Computed values

* Mo2C in Pbcn, No. 60, dissolved K, rich limits from the elemental reference phases or the onset of spontaneous vacancy formation, neglecting secondary compound phases: optB86b-vdW on r2SCAN geometries (remark: the same calculation in r2SCAN missed its lab check) equilibrium activation energy of diffusion by Mo vacancies, from its most stable site (Mo-rich) 4.92 eV, equilibrium activation energy of diffusion by Mo vacancies, from its most stable site (C-rich) 4.64 eV